{"formula": "Bi2O2Se", "sg": "I4/mmm", "case": "(100) surface, 5.9 Å film", "xc": "GGA-PBE", "mean nearest-neighbor separation [Å]": 2.417, "vertical distance between the film's topmost and bottommost nuclei [Å]": 4.207, "separation of the closest pair of atoms [Å]": 2.135}